Simulation summary

According to r2SCAN+rVV10, the reaction O-GaMe2* + N2O → O-GaMe(OMe)* + N2 (oxidant's insertion; following O-H* + GaMe3 → O-GaMe2* + CH4; the grafted Ga is bonded to one O and one OH of the surface) on α-cristobalite SiO2(101) with 4.9 single silanols per nm² (1.63 nm² cell) has a TS bond length of the new Ga-O bond of 1.97 Å, a TS bond length of the new C-O bond of 2.25 Å, a saddle-point distance R(Ga···C) of the bond broken in the reaction of 2.12 Å, a saddle-point distance R(O···N) of the bond broken in the reaction of 1.56 Å and a lower limit of the transition-state imaginary vibrational frequency of 721 1/cm.